Task: estimate the r2SCAN+rVV10 result for La₅S₈ (space group I4̄).
Answer: μ_0M_s 0.035 T and electron spin polarisation at εF -100 %

Task: estimate the r2SCAN+U result for LiEuCu₂F₈ (space group I422).
Answer: μ_0M_s 0.65 T

Task: estimate the r²SCAN result for Sr₂AlZrO₆ (space group Fm3̄m).
Answer: μ_0M_s 0.093 T and electron spin polarisation at εF -74 %

Task: estimate the r²SCAN result for RbGdBeF₆ (space group P2₁/m).
Answer: μ_0M_s 0.64 T

Q: What does r²SCAN give for Cu₂F₃ (space group C2/c)?
A: The μ_0M_s is 0.20 T and the electron spin polarisation at εF is -100 %.

Q: What does r2SCAN+U give for NiSnTaO₆ (space group P4₂nm)?
A: The μ_0M_s is 0.12 T.

Task: estimate the r²SCAN result for U₆Fe₁₆Si₇ (space group Fm3̄m).
Answer: μ_0M_s 0.56 T and electron spin polarisation at εF -31 %

Task: estimate the r²SCAN result for KMnUS₃ (space group Cmcm).
Answer: μ_0M_s 0.15 T and electron spin polarisation at εF -100 %

Q: What does r²SCAN give for Y₂Co₃Al (space group R3̄m)?
A: The μ_0M_s is 0.45 T and the electron spin polarisation at εF is -19 %.

Q: What does r²SCAN give for VCrMn (space group P4mm)?
A: The μ_0M_s is 0.061 T and the electron spin polarisation at εF is -24 %.

Q: What does r²SCAN give for Rb₅EuMo₄O₁₆ (space group P2/m)?
A: The μ_0M_s is 0.15 T.

Task: estimate the r2SCAN+U result for Ca₂CrHfO₆ (space group P2₁/c).
Answer: μ_0M_s 0.20 T

Q: What does r²SCAN give for TiRuPtCu (space group Pmmm)?
A: The μ_0M_s is 0.10 T and the electron spin polarisation at εF is -44 %.

Q: What does r2SCAN+U+rVV10 give for TlVI4 (space group P-1)?
A: The μ_0M_s is 0.10 T.

Q: What does r²SCAN give for RbCoPaS3 (space group Cmcm)?
A: The μ_0M_s is 0.080 T and the electron spin polarisation at εF is -100 %.

Task: estimate the r2SCAN+U+rVV10 result for roemerite (Fe₃(SO₄)₄·14H₂O).
Answer: μ_0M_s 0.28 T

Q: What does r2SCAN+rVV10 give for Ba₈Pt₃Ag (space group R3̄m)?
A: The μ_0M_s is 0.011 T and the electron spin polarisation at εF is 17 %.

Q: What does r²SCAN give for Cs2AlTe3O12 (space group R-3m)?
A: The μ_0M_s is 0.045 T and the electron spin polarisation at εF is -100 %.

Task: estimate the r²SCAN result for UCo₃ (space group R3̄m).
Answer: μ_0M_s 0.29 T and electron spin polarisation at εF -49 %

Q: What does r²SCAN give for CoNiPd₂ (space group P4/mmm)?
A: The μ_0M_s is 0.80 T and the electron spin polarisation at εF is -79 %.

Q: What does r²SCAN give for La₃Ga₂ (space group C2/c)?
A: The μ_0M_s is 0.048 T and the electron spin polarisation at εF is -1 %.

Q: What does r²SCAN give for MnPd₂Pt₉ (space group P4/mmm)?
A: The μ_0M_s is 0.33 T and the electron spin polarisation at εF is 7 %.

Task: estimate the r²SCAN result for CoNi₂ (space group Pnma).
Answer: μ_0M_s 1.22 T and electron spin polarisation at εF -59 %

Task: estimate the r2SCAN+U result for Magnéli phase V₉O₁₇.
Answer: μ_0M_s 0.49 T